Simulation summary

Calculations on a (10-10)-oriented Ti3Co2Ga3 surface in P-62m (film thickness 11.4 Å) with PBEsol yield a specific surface energy of 2.49 J/m2.
Calculations on a (100)-oriented Ag4Al5 surface in P-1 (film thickness 8.1 Å) with HSE06 (remark: doubtful: it includes the strain energy of another functional's geometry) yield a specific surface energy of 0.95 J/m2.
Calculations on a (110)-oriented Ir2ZnGa surface in P4/mmm (film thickness 6.4 Å) with vdW-DF-C09 (remark: doubtful: it includes the strain energy of another functional's geometry) yield a specific surface energy of 2.47 J/m2.
With PBEsol, we obtain for a (100)-oriented CaPdBi surface in Pnma (film thickness 14.8 Å) a specific surface energy of 0.92 J/m2.
Calculations on a (10-10)-oriented Cs4BeP2 surface in R-3m (film thickness 8.6 Å) with PET-MAD-S 1.6 (machine-learned potential) yield a specific surface energy of 0.30 J/m2.
With HSE06, we obtain for the (11-20) surface of InAl4P4As in R3m (5.9 Å film) a specific surface energy of 0.91 J/m2.
With PET-MAD-S 1.6 (machine-learned potential), we obtain for the (100) surface of MgZnGa in C2/m (11.3 Å film) a specific surface energy of 0.93 J/m2.
With CHGNet 0.3.0 (machine-learned potential), we obtain for a (001)-oriented TiGa surface in I4_1/amd (film thickness 19.2 Å) a specific surface energy of 1.13 J/m2.
Calculations on the (100) surface of Nb3Al2 in P4/mbm (7.0 Å film) with r2SCAN+SOC (remark: doubtful: it includes the strain energy of another functional's geometry) yield a specific surface energy of 2.62 J/m2.
Calculations on the (10-10) surface of HfRuGa in P-62m (12.1 Å film) with PBEsol yield a specific surface energy of 2.49 J/m2.
Calculations on the (100) surface of Ag7Cu in Cmmm (15.5 Å film) with PBEsol yield a specific surface energy of 1.22 J/m2.
Calculations on a (100)-oriented CaPt2AlSi surface in P4/nmm (film thickness 16.5 Å) with N12 (remark: doubtful: it includes the strain energy of another functional's geometry) yield a specific surface energy of 1.25 J/m2.
With r²SCAN, we obtain for a (010)-oriented Ti6RuCu5 surface in Cmm2 (film thickness 6.5 Å) a specific surface energy of 1.82 J/m2.
Calculations on a (11-20)-oriented Ti2CAs surface in R-3m (film thickness 7.9 Å) with HSE06 (remark: doubtful: it includes the strain energy of another functional's geometry) yield a specific surface energy of 1.93 J/m2.
With PET-OMat-S (machine-learned potential), we obtain for the (110) surface of MgYPd2 in P4/mmm (7.1 Å film) a specific surface energy of 0.94 J/m2.
With LDA, we obtain for a (11-20)-oriented Y2SnC surface in P6_3/mmc (film thickness 7.2 Å) (remark: doubtful: it includes the strain energy of another functional's geometry) a specific surface energy of 1.22 J/m2.
Calculations on a (110)-oriented MgHfPt2Sb2 surface in I-42d (film thickness 6.7 Å) with PBEsol yield a specific surface energy of 1.37 J/m2.
With HSE06, we obtain for a (010)-oriented VCr5 surface in Cmmm (film thickness 12.0 Å) (remark: doubtful: it includes the strain energy of another functional's geometry) a specific surface energy of 3.79 J/m2.
With optPBE-vdW, we obtain for the (100) surface of BaPt4Si4 in I4/m (12.7 Å film) (remark: doubtful: it includes the strain energy of another functional's geometry) a specific surface energy of 1.25 J/m2.
With PET-OMAD-S (machine-learned potential), we obtain for a (10-10)-oriented Hf6ZrTi2 surface in P6/mmm (film thickness 4.2 Å) a specific surface energy of 1.97 J/m2.
Calculations on a (001)-oriented MgAg8Sn2 surface in C2/m (film thickness 12.7 Å) with r²SCAN yield a specific surface energy of 0.78 J/m2.
Calculations on a (110)-oriented La5As4S surface in I4/mmm (film thickness 9.1 Å) with HSE06 (remark: doubtful: it includes the strain energy of another functional's geometry) yield a specific surface energy of 0.61 J/m2.
Calculations on the (10-11) surface of LaGa2Si2 in P-3m1 (13.0 Å film) with rev-vdW-DF2 (remark: doubtful: it includes the strain energy of another functional's geometry) yield a specific surface energy of 0.99 J/m2.
Calculations on the (100) surface of CsK2Au2 in Cmc21 (5.1 Å film) with r²SCAN yield a specific surface energy of 0.17 J/m2.